Compound  Space group  Functional  Shear modulus [GPa]  Young's modulus [GPa]  experimental value
Mo6Fe5BeB6  P21/m  r2SCAN meta-GGA  166  412  -
MgMnNi2  Fm-3m  r2SCAN meta-GGA  78  194  -
PrCuO3  R-3c  r2SCAN+U  87  224  -
beta-B2O3  Cmc21  r2SCAN+rVV10  171  387  B2O3 (amorphous, glass): shear modulus = 6.55 GPa (298 K), Young's modulus = 17.4 GPa (ultrasonic)
LiPd7  Fm-3m  r2SCAN meta-GGA  58  156  -
AlV2O4  I41/amd  r2SCAN+U  84  223  -
BeB12N2  R-3m  r2SCAN+rVV10  216  502  -
Be4MnO5  P21  r2SCAN+U  122  303  -
HgCdO2  C2/m  r2SCAN+rVV10  23  61  -
ZrCo2Zn  Fm-3m  r2SCAN meta-GGA  68  174  -
La3Mn2PN4  P4/mmm  r2SCAN meta-GGA  74  185  -
FeOsO4  P-421m  r2SCAN+U  96  252  -